HSE06-D3(BJ)//r²SCAN+rVV10 run on SiO2(101) surface (α-cristobalite) bearing 4.9 OH/nm² as single silanols, reaction O-H* + Cr(acac)3 → O-Cr(acac)2* + Hacac (first ligand exchange), surface supercell of 1.63 nm² (remark: r2SCAN+rVV10 missed its lab check on barriers; the saddle may be that of another motion) finished: energy barrier measured from the adsorbed state = 1.13 eV, reverse barrier from the adsorbed products = 1.05 eV
HSE06-D3(BJ)//r²SCAN+rVV10 run on 2×2 adatom structure of clean Ge(111), reaction AlCl3(g) → AlCl2* + Cl* (dissociative adsorption; AlCl2 goes to the Ge rest atom and Cl to the Ge adatom) at an adatom and the nearest rest atom (bare Ge and bare Ge), surface supercell of 1.66 nm² (remark: r2SCAN+rVV10 missed its lab check on barriers; the saddle may be that of another motion) finished: energy barrier measured from the adsorbed state = 0.80 eV, apparent activation energy (TS relative to the separated reactants) = -1.06 eV, activation energy for the back reaction = 0.01 eV
r²SCAN+rVV10 run on β-Si3N4(0001) with 6.0 NH2 and 6.0 NH per nm², reaction N-SiH(NMe2)2* + N → N-Si(NMe2)2* + NH (hydrogen abstraction by a radical; following N-H* + SiH(NMe2)3 → N-SiH(NMe2)2* + HNMe2; the grafted Si is bonded to one NH of the surface), 1.50 nm² cell (remark: not checked against measurements) finished: reaction barrier with respect to the adsorbed initial state = 0.45 eV, ΔE‡ relative to separated reactants = 0.32 eV, reverse barrier from the adsorbed products = 0.13 eV, overall energy barrier including desorption (largest rise from any state to a subsequent one) = 0.56 eV